DFT results

We ran r²SCAN + SOC on Ag3P11 [Cm, monoclinic] (remark: The undoped crystal's own electrons and holes change the coefficient by 10 μV/K or more up to 10¹⁸ per cm³ at 900 K, and the second set's often at heavier doping and lower temperature too. Those values hang on the gap, and on giving electrons and holes the same relaxation time. r2SCAN usually makes a gap too narrow. HSE06 gives these bands a gap of 1.44 eV) and found that its undoped electrical conductivity over relaxation time along the best-conducting direction at 600 K is 0.00081 ×10¹⁸ per Ω m s, its undoped electrical conductivity over relaxation time along the best-conducting direction at 900 K is 0.031 ×10¹⁸ per Ω m s, its σ_2/τ (undoped, 600 K) is 0.00051 ×10¹⁸ per Ω m s, its σ_2/τ (undoped, 900 K) is 0.019 ×10¹⁸ per Ω m s, its electrical conductivity divided by relaxation time (undoped, third-best conducting axis, 600 K) is 0.00035 ×10¹⁸ per Ω m s and its electrical conductivity divided by relaxation time (undoped, third-best conducting axis, 900 K) is 0.014 ×10¹⁸ per Ω m s. When MgIn2Te4 [I-4] is calculated with r²SCAN + SOC, the σ_a/τ (undoped, 900 K) is 0.00076 ×10¹⁸ per Ω m s and the ratio of c-axis electrical conductivity to relaxation time at 900 K without doping is 0.00049 ×10¹⁸ per Ω m s. We ran r²SCAN + SOC on LiNbO3-type PbZnO3 (remark: The undoped crystal's own electrons and holes change the coefficient by 10 μV/K or more up to 10¹⁹ per cm³ at 300 K, up to 10²⁰ at 600 K and up to 10²¹ at 900 K, and the second set's often at heavier doping and lower temperature too. Those values, of which some even have their sign reversed, hang on the gap, and on giving electrons and holes the same relaxation time. r2SCAN usually makes a gap too narrow. HSE06 gives these bands a gap of 1.19 eV) and found that its intrinsic electrical conductivity divided by the relaxation time at room temperature is 0.046 ×10¹⁸ per Ω m s, its intrinsic electrical conductivity divided by the relaxation time at 600 K is 1.1 ×10¹⁸ per Ω m s and its intrinsic electrical conductivity divided by the relaxation time at 900 K is 3.4 ×10¹⁸ per Ω m s. We ran r²SCAN + SOC on CoB [Pnma, orthorhombic] (remark: The undoped crystal's own electrons and holes change the coefficient by 10 μV/K or more up to 10²¹ per cm³ at 300 K, up to 10²¹ at 600 K and up to 10²¹ at 900 K, and the second set's often at heavier doping and lower temperature too. Those values, of which some even have their sign reversed, hang on the overlap, and on giving electrons and holes the same relaxation time. r2SCAN can close a real gap. HSE06 gives these bands a gap of 0.11 eV) and found that its intrinsic electrical conductivity divided by the relaxation time at room temperature is 10 ×10¹⁸ per Ω m s, its intrinsic electrical conductivity divided by the relaxation time at 600 K is 22 ×10¹⁸ per Ω m s and its intrinsic electrical conductivity divided by the relaxation time at 900 K is 36 ×10¹⁸ per Ω m s.